{"compound": "MeOH adsorbed on Si(100)-(2×1), with one H on each dimer atom", "system": "coverage 0.85 per nm², intact", "method": "CCSD(T)-corrected RPA+rSE//r2SCAN+rVV10", "remark": "not checked against measurements", "electronic adsorption energy ΔE_ads, exothermic negative [eV]": -0.28}